Computed values

the formation of [Hf(C₆H₅O)(OH)₃(H₂O)₂] and H₂O from [Hf(OH)₄(H₂O)₂] and C₆H₆O in aqueous solution (ligand, in any protonation state: phenolate) was studied in ωB97M-V/SMD//B3LYP-D4 with no outer waters (remark: not checked against measurements, and ωB97M-V/SMD's mean absolute error on binding constants is 9.3 log units), where its log K at 25 °C equals 1.0 and its standard-state reaction Gibbs free energy (25 °C) equals -5.9 kJ/mol.
Within ωB97M-V/C-PCM//B3LYP-D4 with no outer waters, [Hf(C₂H₃O₂)(OH)(H₂O)₄]²⁺ + C₂H₄O₂ ⇌ [Hf(C₂H₃O₂)₂(H₂O)₄]²⁺ + H₂O in water (ligand, in any protonation state: acetate) (remark: not checked against measurements, and ωB97M-V/SMD's mean absolute error on binding constants is 9.3 log units) is found to have a log K at 25 °C of 1.2.
Within ωB97M-V/SMD//B3LYP-D4 with no outer waters, the formation of [MoO(C₂H₃O₂)(OH)₂(H₂O)₂] from [MoO(OH)₃(H₂O)] and C₂H₄O₂ in aqueous solution (ligand, in any protonation state: acetate) (remark: not checked against measurements, and ωB97M-V/SMD's mean absolute error on binding constants is 9.3 log units) is found to have a log K at 25 °C of -0.1 and a standard-state reaction Gibbs free energy (25 °C) of 0.8 kJ/mol.
Within r²SCAN-D4/SMD//B3LYP-D4 with no outer waters, the equilibrium in water between reactants [MoO₂(C₃H₂O₄)(OH)(H₂O)]⁻ + C₃H₄O₄ and products [MoO₂(C₃H₂O₄)(C₃H₃O₄)(H₂O)]⁻ + H₂O (ligand, in any protonation state: malonate) (remark: not checked against measurements, and ωB97M-V/SMD's mean absolute error on binding constants is 9.3 log units) is found to have a log K at 25 °C of 0.1.
the aqueous equilibrium [MoO3(C6H4O2)]²⁻ + C6H6O2 ⇌ [MoO2(C6H4O2)2]²⁻ + H2O (ligand, in any protonation state: catecholate) was studied in ωB97M-V/C-PCM//B3LYP-D4 with no outer waters (remark: not checked against measurements, and ωB97M-V/SMD's mean absolute error on binding constants is 9.3 log units), where its log K at 25 °C equals 5.8.
Within PBE0-D3(BJ)/SMD//B3LYP-D4 with 12 explicit outer waters, the exchange equilibrium [TiO(OH)₄]^2- + C₇H₆O₃ <=> [Ti(C₇H₄O₃)(OH)₄]^2- + H₂O in aqueous medium (ligand, in any protonation state: salicylate) (remark: not checked against measurements, and ωB97M-V/SMD's mean absolute error on binding constants is 2.5 log units) is found to have a log K at 25 °C of 10.7.
Within PBE0-D3(BJ)/SMD//B3LYP-D4 with no outer waters, the formation of [Hf(C₅H₉NO₂)(OH)₄(H₂O)] and H₂O from [Hf(OH)₄(H₂O)₂] and C₅H₉NO₂ in aqueous solution (ligand, in any protonation state: L-prolinate) (remark: not checked against measurements, and ωB97M-V/SMD's mean absolute error on binding constants is 9.3 log units) is found to have a log K at 25 °C of 3.1.
the reaction [Sn(OH)₆]²⁻ + C₆H₈O₇ ⇌ [Sn(C₆H₅O₇)(OH)₃]²⁻ + 3 H₂O in aqueous solution (ligand, in any protonation state: citrate) was studied in r²SCAN-D4/SMD//B3LYP-D4 with 12 explicit outer waters (remark: not checked against measurements, and ωB97M-V/SMD's mean absolute error on binding constants is 2.5 log units), where its log K at 25 °C equals 14.2.
Within LC-ωPBE-D3(BJ)/SMD//B3LYP-D4 with no outer waters, the formation of [CrO₃(C₂H₄O₂)] and H₂O from [CrO₂(OH)₂] and C₂H₄O₂ in aqueous solution (ligand, in any protonation state: acetate) (remark: not checked against measurements, and ωB97M-V/SMD's mean absolute error on binding constants is 9.3 log units) is found to have a log K at 25 °C of -3.8.
Within ωB97M-V/C-PCM//B3LYP-D4 with no outer waters and a literature proton hydration energy, the aqueous equilibrium [Sn(SO4)(OH)2(H2O)3] + HSO4⁻ + H⁺ ⇌ [Sn(HSO4)(SO4)(OH)(H2O)3] + H2O (ligand, in any protonation state: sulfate) (remark: not checked against measurements, and ωB97M-V/SMD's mean absolute error on binding constants is 9.3 log units) is found to have a log K at 25 °C of -4.6.
Within PBE0-D3(BJ)/SMD//B3LYP-D4 with 12 explicit outer waters, the equilibrium in water between reactants [Ge(C₂H₄NO₂)(OH)₄]⁻ + C₂H₅NO₂ and products [Ge(C₂H₄NO₂)₂(OH)₃]⁻ + H₂O (ligand, in any protonation state: glycinate) (remark: not checked against measurements, and ωB97M-V/SMD's mean absolute error on binding constants is 2.5 log units) is found to have a log K at 25 °C of -3.1.
the formation of [Pt(C₃H₄N₂)(OH)₄(H₂O)] and H₂O from [Pt(OH)₄(H₂O)₂] and C₃H₄N₂ in aqueous solution (ligand, in any protonation state: imidazole) was studied in PBE0-D3(BJ)/SMD//B3LYP-D4 with no outer waters (remark: not checked against measurements, and ωB97M-V/SMD's mean absolute error on binding constants is 9.3 log units), where its log K at 25 °C equals 12.1.
Within PBE0-D3(BJ)/SMD//B3LYP-D4 with 12 explicit outer waters, the aqueous equilibrium [VO(C2HO4)(OH)(H2O)2]⁺ + C2H2O4 ⇌ [VO(C2HO4)(C2H2O4)(OH)(H2O)2]⁺ (ligand, in any protonation state: oxalate) (remark: not checked against measurements, and ωB97M-V/SMD's mean absolute error on binding constants is 2.5 log units; a species often fell apart among outer waters) is found to have a log K at 25 °C of -2.1.
the formation of [B(C₂H₄NO₂)(C₂H₅NO₂)(OH)₂] from [B(C₂H₄NO₂)(OH)₂] and C₂H₅NO₂ in aqueous solution (ligand, in any protonation state: glycinate) was studied in r²SCAN-D4/SMD//B3LYP-D4 with 12 explicit outer waters (remark: not checked against measurements, and ωB97M-V/SMD's mean absolute error on binding constants is 2.5 log units), where its log K at 25 °C equals -2.1.
the equilibrium in water between reactants [Te(C₃H₂O₄)(OH)₅]⁻ + C₃H₄O₄ and products [TeO(C₃H₃O₄)₂(OH)₃]⁻ + H₂O (ligand, in any protonation state: malonate) was studied in LC-ωPBE-D3(BJ)/SMD//B3LYP-D4 with no outer waters (remark: not checked against measurements, and ωB97M-V/SMD's mean absolute error on binding constants is 9.3 log units), where its log K at 25 °C equals -6.0.
the formation of [ReO₃(C₆H₅O₂)(H₂O)] and H₂O from [ReO₃(OH)(H₂O)] and C₆H₆O₂ in aqueous solution (ligand, in any protonation state: catecholate) was studied in LC-ωPBE-D3(BJ)/SMD//B3LYP-D4 with no outer waters (remark: not checked against measurements, and ωB97M-V/SMD's mean absolute error on binding constants is 9.3 log units), where its log K at 25 °C equals -1.8.